First-principles data

With r2SCAN meta-GGA, we obtain for LiBF$_{4}$ (No. 31) a decomposition energy (negative if stable) of 10 meV atom⁻¹.
With r2SCAN meta-GGA, we obtain for Mg$_{4}$HgO$_{5}$ (No. 166) a decomposition energy (negative if stable) of 24 meV atom⁻¹.
Calculations on Cs2TlI3 (P-3m1) with r2SCAN meta-GGA yield a decomposition energy (negative if stable) of 26 meV atom⁻¹.
With r²SCAN+rVV10, we obtain for BaGeO$_{3}$ (No. 2) a decomposition energy (negative if stable) of -2 meV atom⁻¹.
With r²SCAN+rVV10, we obtain for Cs$_{3}$KHBr$_{5}$ (No. 176) a decomposition energy (negative if stable) of -5 meV atom⁻¹.
With r²SCAN+U, we obtain for La2CoGaO6 (R-3) a decomposition energy (negative if stable) of -3 meV atom⁻¹.
Calculations on Pb$_{4}$HgTe$_{5}$ (No. 166) with r²SCAN+rVV10 yield a decomposition energy (negative if stable) of 40 meV atom⁻¹.
With r²SCAN+rVV10, we obtain for SrZnAsP (No. 44) a decomposition energy (negative if stable) of 27 meV atom⁻¹.
With r²SCAN+rVV10, we obtain for CaZnSb$_{2}$ (No. 129) a decomposition energy (negative if stable) of 15 meV atom⁻¹ and a D(E$_{F}$) of 0.13 per eV per atom.
Calculations on ThTiO$_{4}$ (No. 88) with r2SCAN meta-GGA yield a decomposition energy (negative if stable) of 17 meV atom⁻¹.
Calculations on LiSi$_{2}$P$_{5}$ (No. 12) with r²SCAN+rVV10 yield a decomposition energy (negative if stable) of 58 meV atom⁻¹ and a cohesion energy of 3.87 eV/atom.
With r²SCAN+rVV10, we obtain for SrSn2Cl6 (P212121) a decomposition energy (negative if stable) of 9 meV atom⁻¹.
With r2SCAN meta-GGA, we obtain for LaNiNH (No. 47) a decomposition energy (negative if stable) of 87 meV atom⁻¹ and a D(E$_{F}$) of 0.44 per eV per atom.
Calculations on BaBe$_{2}$Cl$_{6}$ (No. 5) with r²SCAN+rVV10 yield a decomposition energy (negative if stable) of 30 meV atom⁻¹.
Calculations on Sc2Hf3Ti7N12 (P-3m1) with r2SCAN meta-GGA yield a decomposition energy (negative if stable) of 46 meV atom⁻¹, a cohesion energy of 6.84 eV/atom and a D(E$_{F}$) of 0.37 per eV per atom.
Calculations on Ba$_{3}$CaTi$_{4}$O$_{12}$ (No. 8) with r2SCAN meta-GGA yield a decomposition energy (negative if stable) of 24 meV atom⁻¹.